Calculated properties

With MACE-MPA-0 (machine-learned potential), we obtain for 4H-germanium (applied [0001]–[11-20] shear of +4.5%) a lowest optical phonon at the zone centre (negative if imaginary) of 56.19 cm⁻¹. With MACE-MPA-0 (machine-learned potential), we obtain for monoclinic Sc2Ge2Se7 in C2/m a lowest optical phonon at the zone centre (negative if imaginary) of -122.2 cm⁻¹. Calculations on CdZn3O4 in P-4m2 with DFT (PBEsol) yield a lowest optical phonon at the zone centre (negative if imaginary) of 62.99 cm⁻¹. With MACE-MPA-0+D3(BJ) (machine-learned potential), we obtain for triclinic C5H5N3O in P-1 (at a pressure of 8 GPa) a lowest optical phonon at the zone centre (negative if imaginary) of 71.10 cm⁻¹. With DFT (PBEsol), we obtain for tetragonal Sr2ZrO2S2 in I4/mmm a lowest optical phonon at the zone centre (negative if imaginary) of 86.51 cm⁻¹, a mean electronic relative permittivity of 5.616, an onset of strong absorption (10 per μm) of 3.011 eV, a reflectance at 589 nm of 21.50 %, a refractive index at 589 nm of 2.729 and an extinction coefficient at 589 nm of 0.003. With DFT-LDA, we obtain for trigonal KInBiH in P3m1 a lowest optical phonon at the zone centre (negative if imaginary) of 94.66 cm⁻¹. With PET-OMat-S (machine-learned potential), we obtain for orthorhombic WMoIrCu in Pmm2 a lowest optical phonon at the zone centre (negative if imaginary) of 91.82 cm⁻¹. With DFT (PBEsol), we obtain for V5CuC2 in Immm a lowest optical phonon at the zone centre (negative if imaginary) of 107.1 cm⁻¹. With PET-OMAD-S (machine-learned potential), we obtain for Rh5InAl4 in P4/mmm a lowest optical phonon at the zone centre (negative if imaginary) of 65.07 cm⁻¹. Calculations on trigonal ordered AlP0.5As0.5 in P-3m1 with GFN1-xTB (tight binding) yield a lowest optical phonon at the zone centre (negative if imaginary) of 36.59 cm⁻¹. With HSE06+D3, we obtain for triclinic C6H2B2Cl2O4 in P-1 (at a pressure of 2 GPa) a lowest optical phonon at the zone centre (negative if imaginary) of 72.51 cm⁻¹. With r2SCAN+D3(BJ), we obtain for triclinic CH7F5N6O2S in P-1 a lowest optical phonon at the zone centre (negative if imaginary) of 39.59 cm⁻¹. With DFT (PBEsol), we obtain for trigonal Ge6O in P-31m a lowest optical phonon at the zone centre (negative if imaginary) of -243.4 cm⁻¹. With MACE-MPA-0 (machine-learned potential), we obtain for YbMn2Sn2 in I4/mmm (remark: not the ground state) a lowest optical phonon at the zone centre (negative if imaginary) of 59.98 cm⁻¹. With PET-MAD-S 1.6 (machine-learned potential), we obtain for trigonal Ga3Al5N7Sb in P3m1 a lowest optical phonon at the zone centre (negative if imaginary) of 32.60 cm⁻¹. With SevenNet-0 (machine-learned potential), we obtain for rhombohedral AuAlSe2 in R3m a lowest optical phonon at the zone centre (negative if imaginary) of 30.15 cm⁻¹. With HSE06 hybrid DFT, we obtain for HfIrAg in Cmcm a lowest optical phonon at the zone centre (negative if imaginary) of 57.26 cm⁻¹. With SevenNet-0 (machine-learned potential), we obtain for rhombohedral Mg2Sc3GaO8 in R-3m a lowest optical phonon at the zone centre (negative if imaginary) of 116.1 cm⁻¹. Calculations on cubic Ba2TiSnO6 in Fm-3m (-2.25% (001) biaxial strain) with DFT (PBEsol) yield a lowest optical phonon at the zone centre (negative if imaginary) of 83.91 cm⁻¹, a mean electronic relative permittivity of 5.253, a long-wavelength refractive index (mean over directions) of 2.292 and a birefringence (extraordinary less ordinary index) of -0.006. Calculations on tetragonal Ca2Cu5Al2 in P4/mmm with DFT-LDA yield a lowest optical phonon at the zone centre (negative if imaginary) of -67.44 cm⁻¹. Calculations on tetragonal CdPb4Te5 in I4/mmm with GFN1-xTB (tight binding) yield a lowest optical phonon at the zone centre (negative if imaginary) of 19.98 cm⁻¹. With rVV10, we obtain for triclinic C6F8O4 in P-1 (at a pressure of 3 GPa) a lowest optical phonon at the zone centre (negative if imaginary) of 70.46 cm⁻¹. With PET-OMat-S (machine-learned potential), we obtain for rhombohedral FeNbO3 in R-3 a lowest optical phonon at the zone centre (negative if imaginary) of -213.4 cm⁻¹. With MACE-MPA-0 (machine-learned potential), we obtain for tetragonal Ti2CoN2 in I4/mmm a lowest optical phonon at the zone centre (negative if imaginary) of 150.4 cm⁻¹.